Simulation summary

We ran HSE03 on Rb$_2$V$_2$Br$_5$Cl (space group #38) (remark: not the ground state; doubtful) and found that its hole mass (harmonic mean over directions) is 3.565 m_e.
When Sc$_2$S$_2$Se (space group #71) is calculated with r2SCAN, the hole mass (harmonic mean over directions) is 0.353 m_e.
When Mg2TaN3 (space group C2/c) is calculated with rev-vdW-DF2, the hole mass (harmonic mean over directions) is 0.619 m_e.
We ran TASK on Rb2MgSiTe4 (space group I-42m) (remark: doubtful) and found that its hole mass (harmonic mean over directions) is 1.247 m_e.
We ran PBEsol on LuSbO$_4$ (space group #65) (remark: doubtful) and found that its hole mass (harmonic mean over directions) is 1.158 m_e.
We ran SCAN on ZnHgSnGeP$_4$ (space group #82) and found that its hole mass (harmonic mean over directions) is 0.140 m_e.
When CsNaCdSe$_2$ (space group #119) is calculated with r2SCAN, the hole mass (harmonic mean over directions) is 0.681 m_e.
We ran GLLB-SC on Ba$_2$HfSe$_4$ (space group #139) and found that its hole mass (harmonic mean over directions) is 0.729 m_e.
We ran PBEsol on K2AlInTe4 (space group I-42m) and found that its hole mass (harmonic mean over directions) is 0.597 m_e, its shear modulus (Hill average) is 12.25 GPa, its Young's modulus (Hill average) is 30.51 GPa, its elastic constant C11 is 32.82 GPa and its elastic constant C12 is 12.62 GPa.
We ran r2SCAN on Pt$_2$SnSiS$_2$ (space group #4) and found that its hole mass (harmonic mean over directions) is 0.376 m_e, its highest zone-centre vibration of the computed cell is 388.9 cm⁻¹ and its energy of mixing from PtSiS and PtSnS in the Pca21 structure is 45.03 meV/atom.
We ran LDA on PbBeZn$_2$S$_4$ (space group #156) and found that its hole mass (harmonic mean over directions) is 0.743 m_e.
We ran r2SCAN+D3(BJ)-ATM on YAgSe$_2$ (space group #12) and found that its hole mass (harmonic mean over directions) is 0.396 m_e.
We ran rVV10 on Tl4Cu3AgS4 (space group I-42m) and found that its hole mass (harmonic mean over directions) is 0.641 m_e and its highest zone-centre vibration of the computed cell is 244.2 cm⁻¹.
We ran PBEsol on RbNaIn$_2$Br$_4$ (space group #10) and found that its hole mass (harmonic mean over directions) is 1.208 m_e, its shear modulus (Hill average) is 7.05 GPa, its Young's modulus (Hill average) is 18.78 GPa, its Poisson's ratio (Hill average) is 0.331 and its longitudinal speed of sound in a polycrystal is 2.645 km/s.
We ran r2SCAN on SrScCuTe$_3$ (space group #11) and found that its hole mass (harmonic mean over directions) is 0.469 m_e.
When Al4BAs5 (space group R3m) is calculated with optB86b-vdW, the hole mass (harmonic mean over directions) is 0.180 m_e.
When TiGeN$_2$O (space group #9) is calculated with OFR2, the hole mass (harmonic mean over directions) is 1.933 m_e and the energy of mixing from Ge2N2O and Ti2N2O in the Cmc21 structure is 32.84 meV/atom.
We ran r2SCAN on In$_2$Al$_5$Sb$_4$As$_3$ (space group #160) and found that its hole mass (harmonic mean over directions) is 0.183 m_e.
We ran PBEsol on ZrSi$_2$C$_3$ (space group #44) (remark: doubtful: the gap is so narrow that the bands may be inverted) and found that its hole mass (harmonic mean over directions) is 0.788 m_e.
We ran LDA on Ga$_4$AlBN$_6$ (space group #146) and found that its hole mass (harmonic mean over directions) is 0.656 m_e.
When CdHg$_2$Zn$_2$Se$_5$ (space group #160) is calculated with r2SCAN (remark: doubtful: the gap is so narrow that the bands may be inverted), the hole mass (harmonic mean over directions) is 0.106 m_e.
We ran EV93 on BaMgSO (space group #63) and found that its hole mass (harmonic mean over directions) is 0.892 m_e.
When RbH$_2$I (space group #59) is calculated with r2SCAN+D3(BJ), the hole mass (harmonic mean over directions) is 1.523 m_e.
When Mg4Zn2S3Se3 (space group P3m1) is calculated with r2SCAN, the hole mass (harmonic mean over directions) is 0.622 m_e, the shear modulus (Hill average) is 21.54 GPa, the Young's modulus (Hill average) is 57.57 GPa, the elastic constant C11 is 89.41 GPa and the elastic constant C12 is 46.02 GPa.